compound, space group, case, method, remark, result
4H-SiC, -, "Hf_Si center, Wyckoff 2a site with 4 C neighbours, mean distance 1.88 Å, chemical potentials set to the elemental phases", HSE, a hybrid suits this metal reservoir poorly; not checked against measurements, formation energy with Fermi level in mid gap 1.72 eV; most stable charge with Fermi level in mid gap 0.00 e; formation energy with Fermi level at valence band top (charge 0) 1.72 eV
3R-MoS2, R3m, "interstitial Zn, with the pure elements as reservoirs", HSE, a lower state may be missing; not checked against measurements, formation energy with Fermi level in mid gap 1.59 eV; most stable charge with Fermi level in mid gap 1 e; formation energy with Fermi level at valence band top (charge +2) 0.28 eV; formation energy with Fermi level at valence band top (charge +1) 0.93 eV; formation energy with Fermi level at valence band top (charge 0) 1.89 eV
AlSb, -, "F_Sb center, chemical potentials referenced to the elemental phases", rev-vdW-DF2 with HSE06 band edges, not checked against measurements, formation energy with Fermi level in mid gap -1.97 eV; most stable charge with Fermi level in mid gap 0.00 e
alpha-quartz GeO2, P3121, "interstitial Li, with the pure elements as reservoirs", r2SCAN with HSE06 band edges, a lower state may be missing; not checked against measurements, formation energy with Fermi level in mid gap -3.31 eV; most stable charge with Fermi level in mid gap 1 e
cubic Y2O3, Ia-3, "Er on Y's site, on the 24d site with 6 O neighbours at a mean 2.28 Å, with the pure elements as reservoirs", rev-vdW-DF2 with HSE06 band edges, the guest's 4f shell is frozen; not checked against measurements, formation energy with Fermi level in mid gap 0.19 eV; most stable charge with Fermi level in mid gap 0.00 e
Pb2ZrTiO6, R3m, "Mo_Zr center, chemical potentials referenced to the elemental phases", r2SCAN with HSE06 band edges, not checked against measurements, formation energy with Fermi level in mid gap 4.05 eV; most stable charge with Fermi level in mid gap 2 e
wurtzite GaN, P63mc, "Se on N's site, with the pure elements as reservoirs", r2SCAN with HSE06 band edges, not converged with the cell's size; not checked against measurements, formation energy with Fermi level in mid gap 1.81 eV; most stable charge with Fermi level in mid gap 1 e
monoclinic ZrO2, -, "Na_Zr center, chemical potentials referenced to the elemental phases", HSE, a hybrid suits this metal reservoir poorly; not checked against measurements, formation energy with Fermi level in mid gap 8.04 eV; most stable charge with Fermi level in mid gap -3 e; formation energy with Fermi level at valence band top (charge +1) 10.35 eV; formation energy with Fermi level at valence band top (charge 0) 11.17 eV; formation energy with Fermi level at valence band top (charge -1) 12.74 eV; formation energy with Fermi level at valence band top (charge -3) 15.94 eV
HfZrO4, P2_1, "Al_Hf center, ordered structure, atoms exchanged with the bulk elements", r2SCAN with HSE06 band edges, not checked against measurements, formation energy with Fermi level in mid gap 3.48 eV; most stable charge with Fermi level in mid gap -1 e
ζ-Nb2O5, -, "C_i center, chemical potentials referenced to the elemental phases", rev-vdW-DF2 with HSE06 band edges, a lower state may be missing; not checked against measurements, formation energy with Fermi level in mid gap -1.24 eV; most stable charge with Fermi level in mid gap 4 e
zinc-blende GaAs, F-43m, "Sb on As's site, with the pure elements as reservoirs", r2SCAN with HSE06 band edges, not checked against measurements, formation energy with Fermi level in mid gap 0.68 eV; most stable charge with Fermi level in mid gap 0.00 e
α-Al2O3, R-3c, "Be_Al center, chemical potentials referenced to the elemental phases", rev-vdW-DF2 with HSE06 band edges, not checked against measurements, formation energy with Fermi level in mid gap 1.62 eV; most stable charge with Fermi level in mid gap -1 e